## W2MoN3 (space group P-6m2), neutral Mo vacancy, 24-atom cell
r2SCAN meta-GGA results
D(E) averaged from about 0.4 eV below to about 0.4 eV above EF: 0.445 states/eV per atom

## Co4Si5 (space group P2_1/m)
HSE06 hybrid DFT results
D(E) averaged from about 0.4 eV below to about 0.4 eV above EF: 0.132 states/eV per atom

## LaCu6In6 (space group C2/m), Ni replacing Cu (Ni_Cu) (site 1 of 2), 1 in 12
r2SCAN meta-GGA results
D(E) averaged from about 0.4 eV below to about 0.4 eV above EF: 0.281 states/eV per atom

## Ti4MoC5 (space group R-3m), Hf replacing Ti (Hf_Ti) (site 1 of 2), 1 in 16
HSE06 hybrid DFT results
D(E) averaged from about 0.4 eV below to about 0.4 eV above EF: 0.184 states/eV per atom

## trigonal BaSi2 (space group P-3m1)
HSE06 hybrid DFT results
D(E) averaged from about 0.4 eV below to about 0.4 eV above EF: 0.213 states/eV per atom

## MgCo6Zn6 (space group C2/m), Rh replacing Co (Rh_Co) (site 1 of 2), 1 in 12
HSE12 results
D(E) averaged from about 0.4 eV below to about 0.4 eV above EF: 0.211 states/eV per atom
spin polarization around the Fermi energy: 27.03 %
net spin magnetic moment per cell: 19.01 μ_B
maximum local spin moment: 1.925 μ_B

## HfZr5C5 (space group P-1), neutral vacant C site (Va_C) (site 2 of 3), 33-atom cell
r2SCAN meta-GGA results
D(E) averaged from about 0.4 eV below to about 0.4 eV above EF: 0.309 states/eV per atom

## CuCdZn2O4 (space group P3m1)
PBEsol+D3(BJ) results
D(E) averaged from about 0.4 eV below to about 0.4 eV above EF: 0.491 states/eV per atom
maximum local spin moment: 0.000 μ_B

## HfTa5W6 (space group C2/m)
HSE12s results
D(E) averaged from about 0.4 eV below to about 0.4 eV above EF: 0.772 states/eV per atom

## Ti2GaC (space group R3m)
WC results
D(E) averaged from about 0.4 eV below to about 0.4 eV above EF: 0.418 states/eV per atom

## MnAl (space group Pm-3m), Li replacing Al (Li_Al), 1 in 16
DFT (PBEsol) results
D(E) averaged from about 0.4 eV below to about 0.4 eV above EF: 0.910 states/eV per atom
spin polarization around the Fermi energy: -72.24 %
net spin magnetic moment per cell: 31.42 μ_B
maximum local spin moment: 2.164 μ_B

## NbIr7 (space group Fm-3m)
MGGAC results
D(E) averaged from about 0.4 eV below to about 0.4 eV above EF: 0.697 states/eV per atom

## MgY3Ag4 (space group P4/mmm), neutral vacant Ag site (Va_Ag), 32-atom cell
DFT (PBEsol) results
D(E) averaged from about 0.4 eV below to about 0.4 eV above EF: 0.776 states/eV per atom

## Hf3Zr3CoAl2 (space group P-62m)
WC results
D(E) averaged from about 0.4 eV below to about 0.4 eV above EF: 0.995 states/eV per atom

## Nb2RhS6, neutral vacant S site (Va_S) (site 1 of 3) in a sheet, 45-atom cell
DFT (PBEsol) results
D(E) averaged from about 0.4 eV below to about 0.4 eV above EF: 0.351 states/eV per atom

## TaCo2Al (space group Fm-3m), Sc replacing Ta (Sc_Ta), 1 in 8
r2SCAN meta-GGA results
D(E) averaged from about 0.4 eV below to about 0.4 eV above EF: 0.274 states/eV per atom
spin polarization around the Fermi energy: 93.51 %
net spin magnetic moment per cell: 14 μ_B
maximum local spin moment: 1.113 μ_B

## Ta2WGe6 (space group C222), Bi replacing Ge (Bi_Ge) (next to 5 Ge, 2 Ta and 3 W), 1 in 24
DFT (PBEsol) results
D(E) averaged from about 0.4 eV below to about 0.4 eV above EF: 0.354 states/eV per atom

## ordered Hf3.5Ti0.5C3N (space group Cm)
HSE12s results
D(E) averaged from about 0.4 eV below to about 0.4 eV above EF: 0.120 states/eV per atom

## Hf4S3Se4Te (space group P3m1), Lu substituting for Hf (site 2 of 4), 1 in 12
rVV10 results
D(E) averaged from about 0.4 eV below to about 0.4 eV above EF: 0.169 states/eV per atom

## Ca3Mg7Zn2 (space group C2/m), neutral vacant Mg site (Va_Mg) (6-fold site), 36-atom cell
BEEF-vdW results
D(E) averaged from about 0.4 eV below to about 0.4 eV above EF: 0.614 states/eV per atom

## Mg3Y3PtGa2 (space group P31m), neutral antisite Y on the Mg sublattice (Y_Mg), 27-atom cell
DFT (PBEsol) results
D(E) averaged from about 0.4 eV below to about 0.4 eV above EF: 0.664 states/eV per atom

## ScNi2Cu4 (space group I4/mmm)
WC results
D(E) averaged from about 0.4 eV below to about 0.4 eV above EF: 0.686 states/eV per atom

## Ru2Ni3CuAl6 (space group P4mm), neutral antisite Cu on the Al sublattice (Cu_Al) (site 1 of 6), 48-atom cell
DFT (PBEsol) results
D(E) averaged from about 0.4 eV below to about 0.4 eV above EF: 0.467 states/eV per atom

## Heusler HfCo2Al, neutral vacant Hf site (Va_Hf), 32-atom cell
r2SCAN+rVV10 results
D(E) averaged from about 0.4 eV below to about 0.4 eV above EF: 0.597 states/eV per atom
spin polarization around the Fermi energy: 7.66 %
net spin magnetic moment per cell: 9.919 μ_B
maximum local spin moment: 0.994 μ_B

## Sr2Cu3ZnSn4 (space group P-4m2), neutral vacant Sn site (Va_Sn) (site 1 of 3), 30-atom cell
HSEsol results
D(E) averaged from about 0.4 eV below to about 0.4 eV above EF: 0.311 states/eV per atom

## Y8Sb3Te4 (space group C2/m), Se replacing Te (Se_Te) (site 3 of 3), 1 in 8
r2SCAN+SOC results
D(E) averaged from about 0.4 eV below to about 0.4 eV above EF: 0.461 states/eV per atom

## La3Pd2Si2N3 (space group I4/mmm)
r2SCAN+SOC results
D(E) averaged from about 0.4 eV below to about 0.4 eV above EF: 0.326 states/eV per atom

## Nb2Pt2S7Br (space group Cm), far pair
DFT-LDA results
remark: doubtful: the average over energy may be far from the value at the Fermi level itself, and can even change the other way
D(E) averaged from about 0.4 eV below to about 0.4 eV above EF: 0.373 states/eV per atom

## BaSr2V3O9 (space group P-3m1)
DFT (PBEsol) results
D(E) averaged from about 0.4 eV below to about 0.4 eV above EF: 0.344 states/eV per atom

## Pt5InBi (space group P4/mmm), Sb substituting for Bi, 1 in 4
DFT-LDA results
D(E) averaged from about 0.4 eV below to about 0.4 eV above EF: 0.364 states/eV per atom

## L12 Pt3Sn, W replacing Sn (W_Sn), 1 in 8
DFT (PBEsol) results
D(E) averaged from about 0.4 eV below to about 0.4 eV above EF: 0.467 states/eV per atom

## NaCl-type InP, Te replacing P (Te_P), 1 in 27
GAM results
remark: doubtful
D(E) averaged from about 0.4 eV below to about 0.4 eV above EF: 0.436 states/eV per atom